Simulation summary

## reaction Ru(C6H6)(chd)* → Ru(chd)* + C6H6* on Ru(10-15) precovered with 11.8 H per nm², 1.69 nm² cell, chd: 1,3-cyclohexadiene
harmonic transition-state theory on r2SCAN+rVV10//rev-vdW-DF2 results
remark: the same calculation in rev-vdW-DF2 missed its lab check on clean surfaces' barriers; may be too fast, as any rise to the separated fragments isn't counted
log10 of the reactive uptake coefficient at 300 °C, excluding site blocking by the layer: 0.0